{"formula": "ZrNbAl4", "sg": "F-43m", "xc": "r2SCAN", "magnetic moment per atom [Bohr magnetons per atom]": 0.00}
{"formula": "Zr2Fe9Si8", "sg": "P6/mmm", "xc": "r2SCAN", "mean atomic volume [Å³ per atom]": 12.9}
{"formula": "Mg3NiMn2O6", "sg": "P-3m1", "case": "transition: Néel", "xc": "r²SCAN+U fit to orders", "paramagnetic Curie temperature θp by total-energy mapping of magnetic orders [K]": -320}
{"formula": "Li3CaAsTe", "sg": "Pmc21", "xc": "HSE06", "calculated Eg^dir [eV]": 2.58}
{"formula": "Na3Li3Al2F12 garnet", "xc": "PBE0", "magnetic moment per atom [Bohr magnetons per atom]": 0.00}
{"formula": "Ca2Co3Fe2O10", "sg": "P1", "xc": "r2SCAN", "remark": "the magnetic order is undecided", "maximum local moment m_max [Bohr magnetons]": 3.82, "energy advantage of parallel spin alignment over the best alternative arrangement [meV per magnetic atom]": -3}
{"formula": "InVF3", "sg": "Pm-3m", "xc": "r²SCAN+U", "magnetic moment per atom [Bohr magnetons per atom]": 0.00}
{"formula": "LiCoFe4O8", "sg": "R3m", "xc": "r2SCAN", "mean atomic volume [Å³ per atom]": 9.8}